The V_{N}× defect (next to 1 Ge and 3 Zr) in Zr₃Ge₂SiN₈ (Imm2, No. 44) (28-atom supercell, elemental reference states) was studied in TM (remark: doubtful: it includes the strain energy of another functional's geometry), where its formation energy equals 2.32 eV.
The Sc_{Hf}× defect in Zn₄HfSc₃ (P4/mmm, No. 123) (32-atom supercell, elemental reference states) was studied in BEEF-vdW (remark: doubtful: it includes the strain energy of another functional's geometry), where its formation energy equals -0.35 eV.